Calculated properties

| crystal | symmetry | case | theory | remark | electron affinity [eV] |
|---|---|---|---|---|---|
| Si2GeN4(010) slab | P21/m, #11 | d_slab = 4.4 Å | DFT (PBEsol) | - | 5.25 |
| AuKTe2(100) slab | P4/mbm, #127 | d_slab = 4.0 Å | DFT (PBEsol) | - | 4.00 |
| PbCs2Cl2At2(100) slab | I4/mmm, #139 | d_slab = 8.5 Å | HSE06 hybrid DFT | - | 2.48 |
| Cu2CaO3(100) slab | Pmmn, #59 | d_slab = 4.1 Å | HSE06 hybrid DFT | doubtful: this k-mesh is coarse for a metal | 4.16 |
| VMg2Br6 | C2/m, #12 | 2D sheet, 1 ML | r2SCAN meta-GGA | - | 2.95 |
| AgCd2GaSe4 | I-42m | (100) surface, 15.0 Å film | r2SCAN meta-GGA | - | 5.00 |
| Y2OS2(001) slab | P21/c, #14 | d_slab = 6.7 Å | r2SCAN+rVV10 | - | 3.39 |
| InAuTe2 | Pccm, #49 | 2D sheet, N = 2 layers | PBEsol+D4 | - | 4.42 |
| Si3C2Ge | Pmn21 | (100) surface, 9.3 Å film | DFT (PBEsol) | - | 4.83 |
| CrCu2S4 | I-42m, #121 | 2D sheet, N = 3 layers | r2SCAN-L | - | 5.15 |
| MgBeSe2 | I-42d | (110) surface, 10.0 Å film | DFT-LDA | - | 3.44 |
| Ga2In3As4Sb(010) slab | Cm, #8 | d_slab = 8.5 Å | HISS | - | 3.66 |
| Sn3ZrSe8 | P2/m, #10 | 2D sheet, 1 ML | HISS | - | 5.79 |
| tellurium dioxide(100) slab | Fdd2, #43 | d_slab = 9.7 Å | TM | - | 3.56 |
| MnCaF6(001) slab | Fm-3m, #225 | d_slab = 12.1 Å | r2SCAN meta-GGA | - | 5.92 |
| high-pressure uranium(VI) oxide(100) slab | - | d_slab = 5.2 Å | r2SCAN+rVV10 | - | 5.71 |
| SnCa2S4(100) slab | Pbam, #55 | d_slab = 7.0 Å | HSE06 hybrid DFT | - | 3.95 |
| CuYMgP2(11-20) slab | P3m1, #156 | d_slab = 4.0 Å | r2SCAN meta-GGA | - | 2.72 |
| GaInSTe | - | V_Te^{0} in a sheet, cell size N_atoms = 36 | DFT (PBEsol) | doubtful | 5.18 |
| CdZn2SSe2 | I-4m2 | (100) surface, 4.0 Å film | DFT-LDA | - | 3.41 |
| TiAg2MgSe4(100) slab | I-4, #82 | d_slab = 14.8 Å | HISS | - | 4.91 |
| SrO3 | Aea2 | (100) surface, 11.7 Å film | DFT-LDA | - | 2.06 |
| Na2LiPSe4 | I-4 | (100) surface, 7.1 Å film | PBEsol+D3(BJ) | - | 3.77 |
| CdHfF6 | Fm-3m | (001) surface, 8.4 Å film | HISS+SOC | - | 3.70 |